| crystal | case | functional | remark | ε(-3/-4) − E_VBM, 4H-SiC [eV] |
|---|---|---|---|---|
| a Si vacancy near the interface of SiO2 on the polar faces of 4H-SiC (model 3) | 5.8 Å into the 4H-SiC from interface 1, the Si face, (0001), of 4H-SiC against SiO2, at a site bonded to 4 C | TASK | one site in one model; one charge is only metastable; the same calculation in HSE06 missed its lab check | 3.07 |